Calculated properties

DFT-HSE06 gives U2Nb (space group P6/mmm) a DOS within ~0.2 eV of E_F of 0.951 states/eV per atom and a ⟨v_F⟩ of 3.474 10⁵ m/s.

PBEsol+D3(BJ) gives NaAlS2 (space group P-3m1) an elastic constant C13 of 24.20 GPa, an elastic constant C33 of 127.9 GPa, an elastic constant C44 of 36.55 GPa, a Poisson's ratio (Hill) of 0.224, a longitudinal wave velocity of the polycrystalline aggregate of 6.855 km s⁻¹ and an aggregate shear-wave velocity V_S of 4.089 km s⁻¹.